Calculated properties

1. amorphous SiO2 with a surface OH density of 4.1 nm⁻², band of the torsion of OH bonded to Si (one mode per cell) at the reacting site before the step O-H* + O-Hf(C5H5)(NMe2)2* → (O)2Hf(C5H5)(NMe2)* + HNMe2 (earlier: HfCp(NMe2)3 binds at O-H and loses NMe2 as HNMe2), simulation cell of 1.5 nm²: r2SCAN+rVV10 (remark: such values missed their lab check in r2SCAN+rVV10; one small patch, and a learned potential made the glass) harmonic wavenumber 896 cm-1, harmonic wavenumber with D in place of H 648 cm-1
2. elementary reaction *Al(acac)I2 → *Al(acac)I + *I over Al/Sc-terminated Al3Sc(111), acac: acetylacetonate: RPBE//rev-vdW-DF2 (remark: this method puts whole depositions too far uphill) reaction energy (each species adsorbed separately) -0.15 eV
3. amorphous Ga-Zn oxide (Ga:Zn = 1:5), O atom (bonded to 1 Ga and 3 Zn at 1.87 to 2.06 Å) (the lower in coupling of 2 such), defect-free, quenched sample 1: r²SCAN (remark: such values missed their lab check; a learned potential made the glass) quadrupole coupling C_Q of ¹⁷O -2.02 MHz, field-gradient asymmetry η 0.75
4. the gas-phase dissociation AlF3(CO)⁺ (in loosely held pieces) → AlF3 + CO⁺: ωB97M-V//ωB97X-D3(BJ) (remark: not checked against measurements; DFT may falsely share the charge between the ion's pieces) dissociation energy at 0 K 1.94 eV
5. oxygen vacancy near the interface of (0001)-oriented Al0.25Ga0.75N with Al2O3, 1.1 Å deep in a-Al2O3 on N-face Al0.25Ga0.75N (000-1), interface 2, 3 Al neighbours, Fermi level at the Al0.25Ga0.75N valence-band maximum, chemical potential from the O2 molecule: HISS (remark: one site in one model; a nearby site is lower; a lower state of another sort isn't counted; a lower structure may be missing; not checked against measurements) formation energy (charge +2) 2.06 eV
6. Ge, substitutional Hf, each chemical potential set to the energy per atom of the pure element: HSE06 (remark: an unsure finite-size correction; a hybrid suits this metal reservoir poorly; not checked against measurements) formation energy with Fermi level in mid gap 2.13 eV, most stable charge with Fermi level in mid gap 0.00 e, formation energy with Fermi level at valence band top (charge 0) 2.13 eV
7. amorphous InGaZnO4, O atom (bonded to 1 In and 2 Ga; 3.07 Å from the defect) at an O vacancy (charge +2; the missing O was bonded to 3 In and 1 Ga; nearest metals In at 2.1 Å, Ga at 2.3 Å, In at 2.5 Å, In at 3.0 Å and Ga at 3.3 Å): r²SCAN (remark: such values missed their lab check; a learned potential made the glass; includes a lasting rearrangement of the glass) quadrupole coupling C_Q of ¹⁷O 5.07 MHz, field-gradient asymmetry η 0.79
8. freestanding Hf0.5Zr0.5O2 membrane with (101) faces and 3 cation layers, derived from the tetragonal P42/nmc polymorph, indexed on a 3.6 × 3.6 × 5.2 Å cell, Hf and Zr in alternate planes, in-plane lattice relaxed, with areas as cut, bare: r2SCAN+rVV10 (remark: not checked against measurements; the film left that phase as it relaxed, and what it became depends on the search) excess energy per surface area (mean of both faces, relative to the crystal) 1.227 J/m², energy relative to the bulk monoclinic (P21/c) phase 670.4 meV per cation, magnitude of the difference between its faces' vacuum levels 0.02 eV
9. zinc-blende InSb (F-43m), interstitial Ru: DD-RSH-CAM (remark: a lower state may be missing; the guest may have taken a host atom's site; this method missed its lab check) highest stable charge 1 e, lowest stable charge 0.00 e
10. amorphous Si3N4 surface with 4.3 NH2 nm⁻² and 4.3 NH nm⁻², tetrakis(dimethylamido)titanium adsorbed on a full inhibitor layer of acetylacetone (enol) (bound by Hacac + NH2* → C5H7O2* + NH3; 3.4 per nm²), supercell area of 1.16 nm²: r2SCAN+rVV10 (remark: not checked against measurements; one patch of a glass that a learned potential made; the slab has a lower form) molecular adsorption energy (negative if bound) -0.73 eV
11. PtSbSe (P213), relaxed using the r2SCAN functional: r²SCAN ballistic conductance per area (across the (001) plane) 0.359 ×10¹⁵ S/m², ballistic conductance per area (across the (110) plane) 0.341 ×10¹⁵ S/m², ballistic conductance per area (across the (111) plane) 0.348 ×10¹⁵ S/m²
12. H/Si(001)-(2×1), reaction Si2H6(g) + H* → SiH3* + SiH4(g) (exchange with a surface group; the two bonds swap partners) at a surface Ge atom next to Ge, surface supercell of 2.36 nm²: transition-state theory on RPBE//r2SCAN+rVV10 (remark: not checked against measurements) log10 of the rate of crossing the barrier in s⁻¹ (from the gas at 1 Torr, per free site, 400 °C) -16.3, log10 of the rate of crossing the barrier in s⁻¹ (from the gas at 1 Torr, per free site, 600 °C) -11.8, log10 of the rate of crossing the barrier in s⁻¹ (from the gas at 1 Torr, per free site, 800 °C) -8.9, log10 of the rate of crossing the barrier in s⁻¹ (from the gas at 1 Torr, per free site, 1000 °C) -6.9
13. 4H-SiC (P63mc), Ta on C's site, 4H polytype, quasi-cubic (k) C site, charge +1, Ta relaxed off the site, no free-carrier scattering, 1e20 defects/cm³: HSE06 (partly with r2SCAN force constants) + T-matrix and Boltzmann transport (remark: the same calculation in r2SCAN missed its lab check on dopants that give free carriers; the defect's scattering is probably a little low; from a small supercell, whose images affect the defect strongly) mean phonon-defect scattering rate (2 THz) 5.7 ns⁻¹, mean phonon-defect scattering rate (3 THz) 150 ns⁻¹, mean phonon-defect scattering rate (4 THz) 670 ns⁻¹, mean phonon-defect scattering rate (6 THz) 130 ns⁻¹, mean phonon-defect scattering rate (8 THz) 230 ns⁻¹, mean phonon-defect scattering rate (12 THz) 180 ns⁻¹
14. neutral Fe atom interacting with a neutral Ga atom in vacuum, different orbitals for different spins, lowest state found: scalar-relativistic MP2 (remark: less sure, as one determinant describes the pair poorly; unlike r2SCAN's) net number of unpaired spins (1.6 Å apart) 5
15. the reaction C2H5* → C2H4* + H* on Co/Si-terminated CoSi(100): harmonic transition-state theory on rev-vdW-DF2 (remark: this method missed its lab check on barriers) log10 of the forward rate constant in s⁻¹ (200 °C) 7.1, log10 of the forward rate constant in s⁻¹ (300 °C) 8.2, log10 of the forward rate constant in s⁻¹ (400 °C) 8.9, log10 of the backward rate constant in s⁻¹ (300 °C, per site at unit coverages) 7.7
16. bis(N,N'-diisopropylacetamidinato)nickel adsorbed on bare Cu(111), coverage 0.67 × 10¹⁴ cm⁻², molecular state: r2SCAN+rVV10 deformation energy of the surface 0.34 eV, deformation energy of the adsorbate 1.64 eV, interaction energy of the deformed adsorbate and surface -4.17 eV, nonlocal dispersion term of the adsorption energy -1.63 eV
17. gas-phase reaction WCl5 + NH3 → WCl4(NH2) + HCl: ωB97M(2)//PBE0-D3(BJ) (remark: not checked against measurements; spin-orbit coupling is treated only roughly; the barrier from the reactants' complex may be much higher) activation enthalpy at 298 K (one step, from separated reactants) 14.1 kJ/mol
18. amorphous HfO2 with 6.7 OH per nm², reaction C4H9S* + H2 → BuSH + H* at a full inhibitor layer of butanethiol (bound by BuSH + OH* → C4H9S* + H2O; 3.3 per nm²), 1.19 nm² cell, gas at 10 Pa: transition-state theory on rev-vdW-DF2//r2SCAN+rVV10 (remark: r2SCAN+rVV10 missed its lab check on layers' densities and losses; one patch of a glass that a learned potential made) log10 of the net rate per site in s⁻¹, ignoring competing reactions (150 °C) -19.2, log10 of the net rate per site in s⁻¹, ignoring competing reactions (250 °C) -15.0, log10 of the net rate per site in s⁻¹, ignoring competing reactions (350 °C) -12.1, log10 of the net rate per site in s⁻¹, ignoring competing reactions (450 °C) -10.1
19. monoclinic ZrO2 (P21/c), N on O's site next to a vacancy of O, charge 0, spin 1/2, on the O site with 4 Zr at a mean 2.21 Å and the O site with 3 Zr at a mean 2.09 Å, about C1 symmetry, nucleus: Zr with 5 O at 2.09 to 2.18 Å and 1 N at 2.12 Å, 4.14 Å from the atom with the most spin: PBEsol on HSE06 geometries net spin on the atom (in its Voronoi cell) 0.173 electrons
20. chain-breaking step C6* → CCCC* + C2* on the Al-terminated Al3Ti(110) slab, chain-C6: a chain of bare carbon atoms: harmonic transition-state theory on r2SCAN+rVV10//rev-vdW-DF2 (remark: the same calculation in rev-vdW-DF2 missed its lab check on barriers) log10 of the forward rate constant in s⁻¹ (200 °C) 0.3, log10 of the forward rate constant in s⁻¹ (300 °C) 2.4, log10 of the forward rate constant in s⁻¹ (400 °C) 3.9, log10 of the backward rate constant in s⁻¹ (300 °C, per site at unit coverages) 7.5
21. Ru at the coincidence interface of Cu(111) with Ti(0001), one solute atom per 0.66 nm², matched at 4:3 surface cells, rotated by 30°, Ti strained by -0.6% and -0.6%: PBEsol (remark: the same calculation in r2SCAN missed its lab check; an idealized interface, with no sites tried inside the Ti; the conductor would break within itself first) Rice-Wang change in the work of separation per solute atom (negative if embrittling) (solute on the Ti fracture surface) -0.07 eV
22. ZrO2 (Pca2₁) doped with Ce at 6.25% of the cation sublattice, (001) layer, -2% biaxial strain, one quasi-random Zr30Ce2O64 structure, lowest polarization-inversion path found with no constraint on the path, 32 formula units: r2SCAN+rVV10 (remark: not checked against measurements) switching barrier 31.1 meV per formula unit
23. Mo(N(CH3)2)4 adsorbed on Mo(110): RPBE//rev-vdW-DF2 (remark: the same calculation in rev-vdW-DF2 missed its lab check; some starts fell apart, so it may be short-lived) adsorption energy (negative if bound) -0.48 eV, formation energy (against Mo(s), CH4(g), NH3(g) and H2(g)) 10.46 eV
24. amorphous Al2O3 film on ZnO(11-20), model's only O atom bonded to two Zn and one Al in the ZnO in a stack: PBEsol on HSE06 geometries (remark: atoms' shifts narrowly missed their lab check; one small model of the interface) initial-state O 1s binding-energy shift (relative to the mean line inside the ZnO) -0.44 eV
25. neutral Sc atom interacting with a neutral Tc atom in vacuum, lowest electronic state found, head-on collision, vs. center-of-mass energy: scalar-relativistic r2SCAN (remark: not checked against measurements; r2SCAN's free Tc atom has a configuration that isn't the lowest in CCSD(T)) distance of closest approach (at 1 eV) 1.579 Å, distance of closest approach (at 3 eV) 1.518 Å, distance of closest approach (at 10 eV) 1.395 Å, distance of closest approach (at 30 eV) 1.230 Å, distance of closest approach (at 100 eV) 1.006 Å
26. Ru (P63/mmc), off-center N on the Ru site: RPBE (remark: not checked against measurements) formation energy relative to that of N's most stable site 1.69 eV
27. gas-phase reaction InH2(hmds) → InH + SiMe3(NHSiMe3), hmds: bis(trimethylsilyl)amido: PBE0-D3(BJ) (remark: not checked against measurements) reaction enthalpy at 298 K 31.4 kJ/mol, reaction entropy at 298 K and 1 bar 149 J/(mol K)
28. amorphous oxide with a metal composition of In:Ga:Zn = 2:1:3, O atom (neighbours Ga at 1.80 Å (which has 4 O), In at 2.15 Å (5 O), In at 2.19 Å (5 O); 2.53 Å from the defect) at an O vacancy holding one H (charge +1; as H on metal; the missing O was bonded to 1 In, 2 Ga and 1 Zn; nearest metals Ga at 1.8 Å, Zn at 2.0 Å, Ga at 2.3 Å, In at 2.6 Å and In at 3.3 Å): LAK ΔSCF on r2SCAN geometries (remark: not checked against measurements; a learned potential made the glass; without the cell's charged background, about 0.2 eV higher per unit of positive charge) core-level O 1s binding-energy shift (relative to its element's mean in the defect-free film) -0.21 eV
29. gas-phase reaction SnCl3(dmae) → SnCl3 + dmae, dmae: 2-dimethylaminoethoxo: a collision-limit estimate on ωB97M-V//PBE0-D3(BJ) (remark: not checked against measurements) log10 of an upper bound on the high-pressure rate constant in s⁻¹ (200 °C) -19.0, log10 of an upper bound on the high-pressure rate constant in s⁻¹ (300 °C) -12.1, log10 of an upper bound on the high-pressure rate constant in s⁻¹ (400 °C) -7.2
30. amorphous porous organosilicate (SiCOH) with a 2:3 molar ratio of methyl groups to silicon (Si27C18O45H54 structural model), reaction Si-CH3 + HCl → Si-Cl + CH4 of one molecule with one Si-CH3 bond, at one 1.84 Å Si–C linkage selected for a low-energy final state, target Si bonded to 3 O and 1 C, leaving C to 3 H and 1 Si, with Si–C–X angles of 110°, 111° and 111°: r2SCAN on r2SCAN+rVV10 geometries (remark: the same calculation in r2SCAN+rVV10 missed its lab check on reaction energies; the glass is a bond-switching model) reaction energy (from the free gas and the empty glass, with the by-product removed to the gas, negative if favourable) -1.10 eV
31. unmodified WO3(001) in the monoclinic phase, ordered monolayer of the thiol C6H5F9S (R-SH → RS* + H*, R = 1H,1H,2H,2H-perfluorohexyl, H* on a surface anion), coverage 3.69 molecules nm⁻², 2 per surface cell: BEEF-vdW on rev-vdW-DF2 geometries (remark: not checked against measurements; protons moved, so the layer isn't quite the equation's product) reaction energy per molecule (from the uncoated surface and the gas, negative if favourable) -1.09 eV
32. amorphous In2O3, O atom (of a hydroxyl; neighbours In at 2.14 Å (which has 5 O), In at 2.25 Å (6 O); H at 0.989 Å; 0.99 Å from the defect) at interstitial H (charge +1; as a hydroxyl; nearest metals In at 2.7 Å, In at 2.7 Å, In at 2.8 Å, In at 3.1 Å and In at 3.3 Å): LAK with a full core hole on r2SCAN geometries (remark: such values missed their lab check; a learned potential made the glass; includes a lasting rearrangement of the glass) shift of the onset of the O K-edge absorption (relative to the same atom without the defect) 1.92 eV, shift of the centroid of the O K-edge absorption (relative to the same atom without the defect) 1.28 eV